DFT results

| Crystal | Space group | Case | Functional | Calculated bandgap [eV] | measured |
|---|---|---|---|---|---|
| Zn3S2Se | P3m1 | biaxial ε∥ = +2.4%, (11-20) plane | GW (G0W0@PBEsol) | 1.94 | - |
| zirconium tantalum nitride (ZrTaN2) | P-6m2 | - | WC | 0.00 | - |
| BiSbTe3 | R3m | +3% shear, axes [11-20] and [1-100] | GLLB-SC | 0.21 | - |
| rock-salt LiCl | Fm-3m | at 3 GPa | GW (G0W0@LDA) | 9.50 | LiCl (Fm-3m) at ambient pressure: band gap 9.33 eV |
| AlB2P3 | Cmcm | - | DFT (PBEsol) | 0.45 | - |
| tin platinum selenide (SnPtSe4) | - | isolated sheet, -1.5% equibiaxial in-plane strain | DFT (r2SCAN) | 0.99 | - |
| W3GeSi5 | Fmm2 | at p = 12 GPa | DFT (PBE) | 0.00 | - |
| nickel tin arsenide (NiSnAs2) | R3m | -2% uniaxial strain parallel to [11-20] | DFT (PBE) | 0.00 | - |
| In4Au3P7 | R3m | - | DFT (PBE) | 0.00 | - |
| In4Ga2P3As3 | Cm | -2.25% uniaxial strain along [001], other dimensions held | DFT (r2SCAN) | 0.80 | - |
| ZrO2 | P42/nmc | +2% biaxial strain in the (001) plane | GW (G0W0@PBE) | 5.03 | unstrained ZrO2 (tetragonal, P42/nmc): band gap 5.8 eV |
| strontium zirconium ruthenium oxide (Sr2ZrRuO6) | I4/m | - | hybrid DFT (HSE06) | 0.00 | - |
| cubic ZnS | - | - | GLLB-SC | 3.65 | band gap 3.67 eV (cubic, 298 K) |
| In6AsSb5 | P-4m2 | - | HSEsol | 0.00 | - |
| willemite-II Si3N4 | - | at p = 4 GPa | PBE0@PBE | 6.27 | Si3N4 (amorphous) at ambient pressure: band gap 5.0 eV (approximate value) |
| ZnMgGe2O6 | R3 | ε = +1.6% along [0001], all other strain components zero | HSE06@PBE | 4.70 | - |